DFT results

1. Ga8FeLu2 (space group P4/mmm): DFT-r2SCAN (remark: metallic, and in good metals electrons carry most of the heat) ratio of bulk to shear moduli (K/G) 1.60, speed of longitudinal sound waves 4.24 km/s, speed of sound (transverse waves) 2.47 km/s, average acoustic velocity 2.74 km/s, ΘD 316 K, lower limit of lattice thermal conductivity 0.77 W/(m K)